DFT results

Within PET-MAD, the (010) surface of LuWO4 in P2/c is found to have a MLIP molecular adsorption energy of H₂O (MLIP-relaxed structures) of -1.01 eV. pseudocubic Si₃P₄ in P-43m was studied in r2SCAN, where its K0 equals 78 GPa.